Crystal, Symmetry, Theory, Result
CsBSe3, P21/c, r2SCAN+rVV10, elastic constant (C11) 25.4 GPa; elastic constant (C12) 10.5 GPa; elastic constant (C13) 11.8 GPa; elastic constant (C22) 32.2 GPa; elastic constant (C23) 7.9 GPa; elastic constant (C33) 53.1 GPa
Cs2CdBr3Cl, Immm, r2SCAN+rVV10, "electrons per atom (filled shells, Cl 3p) 5.7; band centre from the valence band top (filled shells, Cl 3p) -1.47 eV"
AlCuKF₆, "Pnma, no. 62", r2SCAN, theoretical band gap 1.38 eV
Ir₂B₃, "P6₃/mmc, no. 194", r2SCAN, states at Fermi level with spin-orbit coupling 0.21 per eV per atom; cohesive energy with spin-orbit coupling 6.41 eV/atom
NbIr₃Ba₄O₁₂, "R-3m, no. 166", HSE06, theoretical least direct gap 1.63 eV; theoretical band gap with spin-orbit coupling 1.12 eV; theoretical least direct gap with spin-orbit coupling 1.34 eV
CaCs₄Cl₆, "R-3c, no. 167", r2SCAN+rVV10 shifted to the HSE06 gap, refractive index at long wavelengths 1.62; electronic permittivity 2.62; refractive index at 589 nm 1.64; birefringence at long wavelengths 0.009; birefringence at 589 nm 0.010; Abbe number 49
BiSc2NbO8, Cmmm, r2SCAN, electron mass (along c) 0.38 m_e; electron mass (along a) 0.39 m_e; electron mass (along b) 2.5 m_e
In₄Pd₄Ba₃, "Immm, no. 71", r2SCAN, bulk modulus 58 GPa